At the ωB97M-V//r2SCAN+rVV10 with a CCSD(T) cluster correction level, the etch step (*O)2SiF2 + HF(g) + NH3(g) → (*O)SiF3 + *OH + NH3(g) (HF breaking the Si-O back bond, with NH3 as the proton's relay) on amorphous SiO2 with 4.1 OH per nm² (at a site where one Si atom starts bonded to F at 1.58, F at 1.58, O at 1.59, O at 1.61 Å, 1.45 nm² cell) (remark: r2SCAN+rVV10 missed its lab check on barriers; a barrierless path may exist; a higher saddle may lie on the way; one patch of a glass that a learned potential made; one site of one small amorphous model; the reference surface relaxed to a lower form; the saddle covers only a later part of the step; the surface is metastable, as it has a lower form) shows an activation barrier (from the start of the path) of 0.80 eV and a transition-state energy (relative to the separated reactants) of -0.90 eV.